First-principles data

Calculations on an O atom (neighbours Ga at 1.83 Å (which has 4 O), Ga at 1.87 Å (4 O), Ga at 1.91 Å (5 O); 3.2 Å from the defect) at an O vacancy (charge +2; the missing O was bonded to 3 Ga; nearest metals Ga at 1.8 Å, Ga at 2.1 Å, Ga at 2.4 Å, Ga at 2.8 Å and Ga at 3.3 Å) in Ga2O3 in the amorphous phase (broadening of 1 eV, energy axis shifted so the ZnO peak matches experiment) with r²SCAN with half a core hole (remark: not checked against measurements; a learned potential made the glass; the structure isn't a minimum in HSE06; includes a lasting rearrangement of the glass) yield a cross section at the 1st of 2 maxima in the O K-edge NEXAFS spectrum of 1.07 Mb and a X-ray absorption cross-section σ at the 2nd of 2 O K-edge peaks of 1.24 Mb.
With r²SCAN with a full core hole, we obtain for an O atom (neighbours Ga at 2.08 Å (which has 5 O), In at 2.17 Å (4 O), In at 2.25 Å (5 O), In at 2.32 Å (6 O); 3.05 Å from the defect) at an O vacancy (charge +2; the missing O was bonded to 3 In; nearest metals In at 2.3 Å, In at 2.6 Å, Ga at 2.9 Å, In at 3.3 Å and Ga at 3.4 Å) in amorphous In-Ga oxide (In:Ga = 2:1) (1 eV broadening, energy scale calibrated to ZnO's measured peak) (remark: not checked against measurements; a learned potential made the glass) a cross section at the 1st of 3 maxima in the O K-edge NEXAFS spectrum of 0.84 Mb, a X-ray absorption cross-section σ at the 2nd of 3 O K-edge peaks of 0.78 Mb and an O K-edge absorption cross section at the 3rd of 3 peaks of 0.87 Mb.